crystal	case	theory	remark	spin-up minus spin-down s-electron count in the atomic PAW sphere [electrons]	p component of the local spin magnetization in the PAW sphere [electrons]
low-density a-InGaZnO4 model with ρ = 5.53 g·cm⁻³	O atom (neighbours Zn at 1.88 Å (which has 4 O), In at 2.07 Å (4 O), In at 2.18 Å (5 O); 3.01 Å from the defect) at an O vacancy with one H 2.6 Å away (charge 0; as H on metal; the missing O was bonded to 4 In; the metals nearest to the vacant site are In at 2.1 Å, In at 2.2 Å, In at 2.6 Å, In at 2.7 Å and Ga at 3.6 Å)	HSE06 on r2SCAN geometries	a learned potential made the glass; this form is never the stable one in HSE06	0.003	0.053